Computed values

scandium-doped HfO2 in the polar Pca2_1 phase, Sc on 6.25% of cation sites with compensating V_O on 1.56% of O sites (in-plane lattice fixed to the polar phase's (111) plane at +2% biaxial strain, most stable orientation of this phase, one Hf30Sc2O63 special quasirandom structure) was studied in r2SCAN+rVV10, where its effective coordination number around Sc equals 6.0, its mean bond length of scandium atoms equals 2.142 Å, its effective coordination number around Hf equals 6.6, its mean bond length of hafnium atoms equals 2.137 Å, its effective coordination number around O equals 3.4 and its mean bond length of oxygen atoms equals 2.138 Å.